Calculated properties

rhombohedral LaFeO₃; r²SCAN+U; electron density of states mass: 26 m_e; effective density of conduction states at 300 K: 3.3e+21 per cm³; distance to the next conduction band of its spin: 0.03 eV; hole mass: 1.1 m_e; hole density of states mass: 3.5 m_e; effective density of valence states at 300 K: 1.6e+20 per cm³
ZnVO₃ (Cmcm, orthorhombic); r²SCAN+U; electron density of states mass: 4.2 m_e; effective density of conduction states at 300 K: 2.2e+20 per cm³; distance to the next conduction band of its spin: 0.00 eV; distance to the conduction bottom of the other spin: 0.34 eV; hole mass: 8.4 m_e; hole density of states mass: 14 m_e